First-principles data

freestanding (010)-oriented HfO2 thin film 6 cation layers thick, cut from the ferroelectric orthorhombic Pca2_1 phase, polar axis c, at +3% biaxial strain, bare
functional: HSE06 on r²SCAN+rVV10 geometries
remark: not checked against measurements; it may have no barrier to the lower form; only metastable
surface energy (mean of both faces, relative to the equally strained crystal): 1.78 J/m2
energy relative to the bulk monoclinic (P21/c) phase without strain: 654.9 meV per cation
magnitude of the difference between its faces' vacuum levels: 0.00 eV

a free-standing (010) film of 6 cation layers cut from polar orthorhombic (Pca21) ZrO2, polar axis c, with 1 × (3 O replaced by 2 N) on each face per 27 Å² cell
functional: HSE06 on r²SCAN+rVV10 geometries
remark: not checked against measurements
surface energy (mean of both faces, relative to the crystal and free NH3 and H2O at 0 K): 4.42 J/m2
energy relative to the bulk monoclinic (P21/c) phase and free NH3 and H2O at 0 K: 1296.9 meV per cation
energy of the crystal that it was cut from relative to the bulk monoclinic (P21/c) phase: 62.7 meV per cation
energy change from the bare film (per 3 O replaced by 2 N, taking up NH3 and giving off H2O, negative if favorable): 4.485 eV
magnitude of the difference between its faces' vacuum levels: 0.00 eV
change in ionisation energy from the bare film (from the bulk band edge, mean of both faces): -1.78 eV